Calculated properties

SrBe4O5 [Cmm2] was studied in r2SCAN, where its net magnetization equals 0.00 μB per atom.
K2ZrO2(O2) [P-1] was studied in r2SCAN, where its net magnetization equals 0.00 μB per atom.
Within PBEsol, BaFe4B4 [P42/n] is found to have a net magnetization of 0.00 μB per atom.
half-Heusler HfPtSn was studied in r2SCAN+rVV10, where its net magnetization equals 0.00 μB per atom.